HSE06 on r2SCAN geometries run on amorphous In-Ga-Zn oxide (In:Ga:Zn = 1:3:6), O atom (bonded to 2 In and 2 Zn; 3.49 Å from the defect) at an O vacancy with one H 2.9 Å away (charge -1; as H on metal; the missing O was bonded to 1 Ga and 3 Zn; the metals nearest to the vacant site are Zn at 1.7 Å, Ga at 1.7 Å, Zn at 1.7 Å, Zn at 2.6 Å and Zn at 2.9 Å) (remark: such values missed their lab check; a learned potential made the glass; metals trap two of the electrons, and in HSE06 such forms are almost never as stable as charge +1) finished: ¹⁷O QCC (C_Q) = -2.06 MHz
LAK on r2SCAN geometries run on amorphous InZnO_x (In/Zn = 5/1), O atom (bonded to 4 In; 2.79 Å from the defect) at an O vacancy holding one H (charge -1; as H on metal; the missing O was bonded to 4 In; nearest metals In at 2.0 Å, In at 2.2 Å, In at 2.3 Å, In at 2.4 Å and Zn at 3.3 Å) (remark: such values missed their lab check; a learned potential made the glass; it may ionize in a larger cell; metals trap two of the electrons, and in HSE06 such forms are almost never as stable as charge +1) finished: ¹⁷O QCC (C_Q) = 2.21 MHz
HSE06 on r2SCAN geometries run on amorphous In-Ga-Zn oxide (In:Ga:Zn = 1:1:4), O atom (bonded to 2 Ga and 2 Zn; 3.65 Å from the defect) at an O vacancy with one H 3.0 Å away (charge -1; as H on metal; the missing O was bonded to 1 In and 2 Zn; the metals nearest to the vacant site are In at 1.5 Å, Zn at 1.7 Å, Zn at 2.6 Å, Ga at 3.1 Å and Zn at 3.1 Å) (remark: such values missed their lab check; a learned potential made the glass; metals trap two of the electrons, and in HSE06 such forms are almost never as stable as charge +1) finished: ¹⁷O QCC (C_Q) = -3.68 MHz
HSE06 on r2SCAN geometries run on amorphous phase of In-Ga-Zn-O with 5:1:6 cation stoichiometry, O atom (bonded to 1 In, 1 Ga and 2 Zn; 3.54 Å from the defect) at interstitial H (charge +1; as a hydroxyl; nearest metals Zn at 2.4 Å, Ga at 2.6 Å, Zn at 2.6 Å, Zn at 2.7 Å and In at 2.8 Å) (remark: such values missed their lab check; a learned potential made the glass) finished: ¹⁷O QCC (C_Q) = 3.08 MHz
r²SCAN run on amorphous In-Ga-Zn oxide (In:Ga:Zn = 3:1:1), O atom (bonded to 2 In and 1 Ga; to 3 In and 1 Ga without the defect; 3.06 Å from the defect) at an O vacancy (charge 0; the missing O was bonded to 1 In and 2 Ga; nearest metals In at 1.4 Å, Ga at 1.8 Å, Ga at 2.3 Å, In at 3.5 Å and In at 3.5 Å) (remark: such values missed their lab check; a learned potential made the glass; it may ionize in a larger cell) finished: ¹⁷O QCC (C_Q) = 3.99 MHz, EFG asymmetry parameter η = 0.64
r2SCAN with semicore states run on amorphous In-Ga oxide (In:Ga = 2:1), O atom (bonded to 4 In at 2.11 to 2.22 Å), defect-free, quenched sample 5 (remark: such values missed their lab check; a learned potential made the glass) finished: ¹⁷O QCC (C_Q) = -1.38 MHz
r²SCAN run on amorphous InZnO_x (In/Zn = 1/5), O atom (bonded to 4 Zn; 3.34 Å from the defect) at an O vacancy (charge 0; the missing O was bonded to 1 In and 3 Zn; nearest metals Zn at 1.7 Å, In at 1.8 Å, Zn at 2.1 Å, Zn at 2.2 Å and Zn at 3.2 Å) (remark: such values missed their lab check; a learned potential made the glass; includes a lasting rearrangement of the glass; the sign means little, as η is near 1) finished: ¹⁷O QCC (C_Q) = 3.22 MHz, EFG asymmetry parameter η = 0.99
HSE06 on r2SCAN geometries run on amorphous Ga-Zn oxide (Ga:Zn = 1:1), O atom (bonded to 1 Ga and 2 Zn; 3.61 Å from the defect) at an O vacancy (charge +2; the missing O was bonded to 1 Ga and 3 Zn; nearest metals Ga at 2.2 Å, Zn at 2.7 Å, Zn at 2.8 Å, Zn at 2.8 Å and Zn at 3.1 Å) (remark: such values missed their lab check; a learned potential made the glass; includes a lasting rearrangement of the glass; the sign means little, as η is near 1) finished: ¹⁷O QCC (C_Q) = -5.02 MHz
r²SCAN run on amorphous InZnO_x (In/Zn = 1/2), O atom (bonded to 1 In and 3 Zn; 3.62 Å from the defect) at interstitial H (charge +1; as a hydroxyl; nearest metals Zn at 2.5 Å, Zn at 2.6 Å, Zn at 2.6 Å, Zn at 2.7 Å and Zn at 2.9 Å) (remark: such values missed their lab check; a learned potential made the glass) finished: ¹⁷O QCC (C_Q) = -1.97 MHz, EFG asymmetry parameter η = 0.48
HSE06 on r2SCAN geometries run on amorphous phase of In-Ga-Zn-O with 3:2:1 cation stoichiometry, O atom (bonded to 1 In and 2 Ga; 3.54 Å from the defect) at interstitial H (charge -1; as a hydroxyl; nearest metals Ga at 2.3 Å, Zn at 2.6 Å, In at 2.7 Å, Ga at 2.7 Å and Ga at 3.0 Å) (remark: such values missed their lab check; a learned potential made the glass; it may ionize in a larger cell; metals trap two of the electrons, and in HSE06 such forms are almost never as stable as charge +1) finished: ¹⁷O QCC (C_Q) = 5.62 MHz
HSE06 on r2SCAN geometries run on amorphous GaZnO_x (Ga/Zn = 1/5), O atom (bonded to 1 Ga and 3 Zn; 2.49 Å from the defect) (the lower in coupling of 2 such) at an O vacancy holding one H (charge +1; as H on metal; the missing O was bonded to 5 Zn; nearest metals Zn at 1.9 Å, Zn at 2.3 Å, Zn at 2.3 Å, Zn at 2.4 Å and Zn at 2.7 Å) (remark: such values missed their lab check; a learned potential made the glass) finished: ¹⁷O QCC (C_Q) = -3.76 MHz
r²SCAN run on amorphous phase of In-Ga-Zn-O with 4:1:1 cation stoichiometry, O atom (bonded to 4 In; 3.77 Å from the defect) at interstitial H (charge -1; as a hydroxyl; nearest metals Zn at 2.4 Å, In at 2.6 Å, In at 2.7 Å, In at 3.0 Å and In at 3.3 Å) (remark: such values missed their lab check; a learned potential made the glass; metals trap two of the electrons, and in HSE06 such forms are almost never as stable as charge +1; includes a lasting rearrangement of the glass) finished: ¹⁷O QCC (C_Q) = -0.93 MHz, EFG asymmetry parameter η = 0.66